| Compound | Symmetry | Case | Method | Remark | Saddle-point energy relative to the initial state [eV] |
|---|---|---|---|---|---|
| Al3Hf | I4/mmm, #139 | hop of a host Hf atom into an adjacent Hf vacancy, D0_22 structure, jump vector (0, -1, 0) in fractional coordinates, jump length 3.92 Å | DFT-PBEsol | not checked against measurements; may depend on the cell's size; another atom leaves its site on the way | 4.19 |